{"formula": "gas-phase dissociative ionization e⁻ + nBu → CH3CH2CH2CH⁺ (rearranged) + H + 2 e⁻", "case": "parent molecule: butyl radical", "xc": "ωB97M-V//ωB97X-D3(BJ)", "remark": "not checked against measurements", "minimum energy thermochemically required for the reaction at 0 K [eV]": 10.69}